DFT results

[HSE06] D024 ZrPt3(0001) surface [P6_3/mmc], 11.5 Å film: density of states within about 0.2 eV of the Fermi energy = 0.287 states/eV per atom
[PBEsol] intermetallic IrRh2Ni2Al5(11-20) surface [R3m], 8.3 Å film: density of states within about 0.2 eV of the Fermi energy = 0.443 states/eV per atom
[PBEsol] intermetallic Pd3AuCu(0 0 1) surface [C2/c], 6.7 Å film: density of states within about 0.2 eV of the Fermi energy = 1.363 states/eV per atom
[r2SCAN] Mg2La3Pt2AuIn(0 1 0) surface [Amm2], 6.6 Å film: density of states within about 0.2 eV of the Fermi energy = 0.757 states/eV per atom
[PBEsol] intermetallic Fe4Ir [I4/m]: density of states within about 0.2 eV of the Fermi energy = 0.955 states/eV per atom, spin polarization P close to the Fermi level = 3.21 %, G_Hill = 104.1 GPa, E_VRH = 268.2 GPa, elastic tensor component C11 = 346.7 GPa, elastic tensor component C12 = 128.2 GPa
[LDA] TiAl3-type TaNi3(1 0 0) surface, 7.2 Å film: density of states within about 0.2 eV of the Fermi energy = 0.983 states/eV per atom
[PBEsol] intermetallic Ni4CuSn(1 1 0) surface [C2/m], 13.0 Å film: density of states within about 0.2 eV of the Fermi energy = 1.109 states/eV per atom
[BLYP] Zr3CP(1 0 0) surface [Cmcm], 6.9 Å film: density of states within about 0.2 eV of the Fermi energy = 0.819 states/eV per atom
[PBEsol] Nb2CuC [P63/mmc], (11-20) surface, 4.7 Å film: density of states within about 0.2 eV of the Fermi energy = 0.844 states/eV per atom
[r2SCAN] intermetallic Ti3Ag [P4/nmm]: density of states within about 0.2 eV of the Fermi energy = 1.095 states/eV per atom
[rev-vdW-DF2] tungsten chromium boride (W3CrB4) [Imm2]: density of states within about 0.2 eV of the Fermi energy = 0.443 states/eV per atom
[PBEsol] Ir2CoZn, (110) film, about 8 Å thick, with Ru for the outermost Co: density of states within about 0.2 eV of the Fermi energy = 1.245 states/eV per atom, spin polarization P close to the Fermi level = -15.62 %, largest local spin magnetic moment μ_spin = 1.204 μ_B